* tetragonal intermetallic TaCoCuAl (P4mm, no. 99): MACE-MPA-0 (machine-learned potential) G_Hill 79.37 GPa, VRH Young's modulus 207.7 GPa, elastic constant C11 252.5 GPa, elastic constant C12 133.3 GPa, elastic constant C13 142.7 GPa, elastic constant C33 289.4 GPa
* BaInGaO4 (Imma): DFT (PBEsol) G_Hill 24.48 GPa, VRH Young's modulus 68.85 GPa, Poisson's ratio νH in the Hill approximation 0.407, polycrystalline longitudinal sound velocity 4.974 km/s, isotropic aggregate VS 1.974 km/s, Debye characteristic temperature from elastic data 272.6 K
* orthorhombic intermetallic CaAuGa (Imm2, no. 44): PET-OMat-S (machine-learned potential) G_Hill 24.05 GPa, VRH Young's modulus 63.49 GPa, Poisson's ratio νH in the Hill approximation 0.320, polycrystalline longitudinal sound velocity 3.433 km/s, isotropic aggregate VS 1.767 km/s, Debye characteristic temperature from elastic data 210.1 K
* monoclinic Al₂In₃N₃P₂ (Cm, no. 8): DFT (PBEsol) G_Hill 50.02 GPa, VRH Young's modulus 130.4 GPa, Poisson's ratio νH in the Hill approximation 0.304, Vickers hardness HV from an empirical formula 7.553 GPa, polycrystalline longitudinal sound velocity 5.941 km/s, isotropic aggregate VS 3.153 km/s
* tetragonal barium ruthenium rhodium phosphide (BaRuRhP₂) (I4̄m2, no. 119): PET-MAD-S 1.6 (machine-learned potential) G_Hill 45.85 GPa, VRH Young's modulus 116.7 GPa, elastic constant C11 188.8 GPa, elastic constant C12 61.71 GPa, elastic constant C13 45.06 GPa, elastic constant C33 115.3 GPa
* tetragonal intermetallic AgCu₅ (P4/mmm, no. 123): EAM (force field) G_Hill 48.01 GPa, VRH Young's modulus 129.4 GPa, elastic constant C11 236.7 GPa, elastic constant C12 81.96 GPa, elastic constant C13 124.4 GPa, elastic constant C33 154.4 GPa
* orthorhombic intermetallic Ti₆VRh₅ (Cmmm, no. 65): MACE-MPA-0 (machine-learned potential) G_Hill 55.09 GPa, VRH Young's modulus 149.9 GPa, Poisson's ratio νH in the Hill approximation 0.360, polycrystalline longitudinal sound velocity 5.640 km/s, isotropic aggregate VS 2.634 km/s, Debye characteristic temperature from elastic data 359.1 K
* orthorhombic intermetallic Mg₂CdSc₃Ta₃ (Fmm2, no. 42): PET-OMat-S (machine-learned potential) G_Hill 26.63 GPa, VRH Young's modulus 71.32 GPa, highest Γ-point phonon frequency of the simulation cell 250.7 cm^-1, E_mix (ref. MgScTa and CdScTa, both I4mm) -13.22 meV/atom, Poisson's ratio νH in the Hill approximation 0.339, polycrystalline longitudinal sound velocity 3.826 km/s
* tetragonal niobium chromium iron boride (Nb₄CrFeB₄) (P4/m, no. 83): DFT (PBEsol) G_Hill 184.2 GPa, VRH Young's modulus 450.1 GPa, Poisson's ratio νH in the Hill approximation 0.222, polycrystalline longitudinal sound velocity 8.137 km/s, isotropic aggregate VS 4.865 km/s, Debye characteristic temperature from elastic data 717.4 K
* tetragonal cesium rubidium palladium hydride (CsRbPdH₄) (I4̄m2, no. 119): DFT (r2SCAN) G_Hill 5.38 GPa, VRH Young's modulus 14.20 GPa, E_mix (ref. Rb₂PdH₄ and Cs₂PdH₄, both I4/mmm) 7.357 meV/atom, Poisson's ratio νH in the Hill approximation 0.320, polycrystalline longitudinal sound velocity 2.458 km/s, isotropic aggregate VS 1.265 km/s
* hexagonal intermetallic NbNi₃ (P6₃/mmc, no. 194): SevenNet-l3i5 (machine-learned potential) G_Hill 40.33 GPa, VRH Young's modulus 113.5 GPa, elastic constant C11 262.6 GPa, elastic constant C12 197.8 GPa, elastic constant C13 158.6 GPa, elastic constant C33 288.9 GPa
* orthorhombic H₄Hg₂N₂BrCl (Pmm2, no. 25): HSE06+D3 G_Hill 9.87 GPa, VRH Young's modulus 26.85 GPa, E_mix (ref. H₂HgNCl and H₂HgNBr, both Pmma) 3.268 meV/atom, Poisson's ratio νH in the Hill approximation 0.360, polycrystalline longitudinal sound velocity 2.805 km/s, isotropic aggregate VS 1.312 km/s
* K2SrCr2O8 (R-3m): PET-OMAD-S (machine-learned potential) G_Hill 19.05 GPa, VRH Young's modulus 49.53 GPa, elastic constant C11 63.48 GPa, elastic constant C12 28.89 GPa, elastic constant C13 26.40 GPa, elastic constant C33 82.48 GPa
* tetragonal lithium copper gallium selenide (LiCuGa₂Se₄) (I4̄2m, no. 121): PET-MAD-S 1.6 (machine-learned potential) G_Hill 24.40 GPa, VRH Young's modulus 63.27 GPa, elastic constant C11 71.81 GPa, elastic constant C12 44.17 GPa, elastic constant C13 40.10 GPa, elastic constant C33 73.93 GPa
* cubic intermetallic Ta₃Pd (Pm3̄n, no. 223): DFT (PBEsol) G_Hill 92.65 GPa, VRH Young's modulus 244.4 GPa, elastic constant C11 431.1 GPa, elastic constant C12 121.9 GPa, elastic constant C44 64.91 GPa, highest Γ-point phonon frequency of the simulation cell 247.0 cm^-1
* tetragonal intermetallic Ba₂Au (I4/mcm, no. 140): PET-MAD-S 1.6 (machine-learned potential) G_Hill 11.63 GPa, VRH Young's modulus 30.12 GPa, elastic constant C11 46.16 GPa, elastic constant C12 16.34 GPa, elastic constant C13 12.94 GPa, elastic constant C33 43.69 GPa
* hexagonal intermetallic MgYbGa₄ (P6̄m2, no. 187): SevenNet-0 (machine-learned potential) G_Hill 12.67 GPa, VRH Young's modulus 35.01 GPa, elastic constant C11 70.39 GPa, elastic constant C12 51.43 GPa, elastic constant C13 38.29 GPa, elastic constant C33 56.11 GPa
* rhombohedral intermetallic Ta₂W₃Mo₂ (R3̄m, no. 166): EAM (force field) G_Hill 116.6 GPa, VRH Young's modulus 303.8 GPa, elastic constant C11 416.6 GPa, elastic constant C12 181.5 GPa, elastic constant C13 173.5 GPa, elastic constant C33 419.9 GPa
* triclinic intermetallic Pt₂Au₂Cu₃ (P1̄, no. 2): MACE-MPA-0 (machine-learned potential) G_Hill 41.66 GPa, VRH Young's modulus 114.9 GPa, Poisson's ratio νH in the Hill approximation 0.379, polycrystalline longitudinal sound velocity 3.720 km/s, isotropic aggregate VS 1.640 km/s, Debye characteristic temperature from elastic data 223.8 K
* monoclinic magnesium cadmium zinc sulfide (MgCdZnS₃) (Cm, no. 8): SevenNet-0 (machine-learned potential) G_Hill 21.47 GPa, VRH Young's modulus 57.30 GPa, Poisson's ratio νH in the Hill approximation 0.334
* rhombohedral intermetallic Nb₃W₃Al₂ (R32, no. 155): PET-OMAD-S (machine-learned potential) G_Hill 86.09 GPa, VRH Young's modulus 224.6 GPa, elastic constant C11 301.6 GPa, elastic constant C12 130.7 GPa, elastic constant C13 143.6 GPa, elastic constant C33 284.4 GPa
* WP (P-6m2): PET-MAD-S 1.6 (machine-learned potential) G_Hill 130.5 GPa, VRH Young's modulus 334.1 GPa, elastic constant C11 374.2 GPa, elastic constant C12 144.8 GPa, elastic constant C13 198.6 GPa, elastic constant C33 486.6 GPa
* monoclinic ordered Cd₀.₇₅Zn₀.₂₅S₀.₇₅Te₀.₂₅ (Pm, no. 6): DFT (PBEsol) G_Hill 18.81 GPa, VRH Young's modulus 51.02 GPa, Poisson's ratio νH in the Hill approximation 0.356, polycrystalline longitudinal sound velocity 4.046 km/s, isotropic aggregate VS 1.913 km/s, Debye characteristic temperature from elastic data 218.3 K
* YPdAs (P63mc): SevenNet-0 (machine-learned potential) G_Hill 25.25 GPa, VRH Young's modulus 69.13 GPa, elastic constant C11 159.7 GPa, elastic constant C12 116.8 GPa, elastic constant C13 65.50 GPa, elastic constant C33 78.59 GPa